Crystal; Symmetry; Method; Calculated least direct gap [eV]
Bi2Ga2Te5; P-3m1; HSE06; 0.60